{"compound": "disilicon dinitride oxide", "space_group": "Cmc21, orthorhombic", "system": "interstitial Al (Al_i)", "method": "r2SCAN meta-GGA", "nearest-neighbour Al–O distance, charge state +3 [angstrom]": 2.03, "nearest-neighbour Al–O distance, charge state +2 [angstrom]": 2.01, "nearest-neighbour Al–O distance, charge state +1 [angstrom]": 2.17, "nearest-neighbour Al–O distance, charge state -2 [angstrom]": 1.74, "nearest-neighbour Al–O distance, charge state -3 [angstrom]": 1.74}
{"compound": "rutile titania", "system": "Al at the Ti position (AlTi)", "method": "HSE06 hybrid DFT", "remark": "this charge state isn't settled", "nearest-neighbour Al–O distance, charge state +1 [angstrom]": 1.81, "off-center distance of the Al dopant, charge state +1 [angstrom]": 0.24, "nearest-neighbour Al–O distance, charge state -1 [angstrom]": 1.92, "off-center distance of the Al dopant, charge state -1 [angstrom]": 0.00}
{"compound": "WO3", "space_group": "P21/c", "system": "interstitial Al", "method": "r2SCAN meta-GGA", "nearest-neighbour Al–O distance, charge state +3 [angstrom]": 1.93}
{"compound": "ferroelectric lithium tantalate", "system": "Al at the Li position (AlLi)", "method": "r2SCAN meta-GGA", "remark": "this charge state isn't settled", "nearest-neighbour Al–O distance, charge state +1 [angstrom]": 1.89, "off-center distance of the Al dopant, charge state +1 [angstrom]": 0.22}
{"compound": "indium gallium zinc oxide", "space_group": "R3m, rhombohedral", "system": "interstitial Al (Al_i)", "method": "HSE06 hybrid DFT", "remark": "the guest may have taken a host atom's site; this charge state isn't settled", "nearest-neighbour Al–O distance, charge state +3 [angstrom]": 1.76}
{"compound": "monoclinic hafnia", "system": "Al at the Hf position (AlHf)", "method": "DD-RSH-CAM", "nearest-neighbour Al–O distance, charge state +1 [angstrom]": 1.79, "off-center distance of the Al dopant, charge state +1 [angstrom]": 0.47, "nearest-neighbour Al–O distance, charge state -1 [angstrom]": 1.85, "off-center distance of the Al dopant, charge state -1 [angstrom]": 0.24}
{"compound": "monoclinic ZrO2", "space_group": "P21/c", "system": "interstitial Al", "method": "HSE06 hybrid DFT", "nearest-neighbour Al–O distance, charge state +3 [angstrom]": 1.78, "nearest-neighbour Al–O distance, charge state +1 [angstrom]": 1.76}
{"compound": "cubic yttria", "space_group": "Ia-3, cubic", "system": "Al at the Y position (AlY), lattice site of multiplicity 8 and Wyckoff letter a, bonded to 6 O, bond lengths averaging 2.28 Å", "method": "DD-RSH-CAM", "remark": "this charge state isn't settled", "nearest-neighbour Al–O distance, charge state 0 [angstrom]": 2.04, "off-center distance of the Al dopant, charge state 0 [angstrom]": 0.01, "nearest-neighbour Al–O distance, charge state -1 [angstrom]": 1.94, "off-center distance of the Al dopant, charge state -1 [angstrom]": 0.03, "nearest-neighbour Al–O distance, charge state -2 [angstrom]": 1.82, "off-center distance of the Al dopant, charge state -2 [angstrom]": 1.28}
{"compound": "α-quartz germania", "system": "Al at the Ge position (AlGe)", "method": "HSE06 hybrid DFT", "nearest-neighbour Al–O distance, charge state +3 [angstrom]": 1.69, "off-center distance of the Al dopant, charge state +3 [angstrom]": 2.08, "nearest-neighbour Al–O distance, charge state 0 [angstrom]": 1.70, "off-center distance of the Al dopant, charge state 0 [angstrom]": 0.20, "nearest-neighbour Al–O distance, charge state -1 [angstrom]": 1.73, "off-center distance of the Al dopant, charge state -1 [angstrom]": 0.04}
{"compound": "alpha-tellurium dioxide", "space_group": "P41212, tetragonal", "system": "Al at the Te position (AlTe)", "method": "DD-RSH-CAM", "remark": "this charge state isn't settled", "nearest-neighbour Al–O distance, charge state -1 [angstrom]": 1.73, "off-center distance of the Al dopant, charge state -1 [angstrom]": 0.47, "nearest-neighbour Al–O distance, charge state -3 [angstrom]": 1.75, "off-center distance of the Al dopant, charge state -3 [angstrom]": 0.31}
{"compound": "cuprite (copper(I) oxide)", "system": "interstitial Al (Al_i)", "method": "DD-RSH-CAM", "remark": "this charge state isn't settled", "nearest-neighbour Al–O distance, charge state +3 [angstrom]": 1.79, "nearest-neighbour Al–O distance, charge state +2 [angstrom]": 1.75, "nearest-neighbour Al–O distance, charge state +1 [angstrom]": 1.74}
{"compound": "β-Ga2O3", "space_group": "C2/m", "system": "interstitial Al", "method": "r2SCAN meta-GGA", "nearest-neighbour Al–O distance, charge state +3 [angstrom]": 1.81}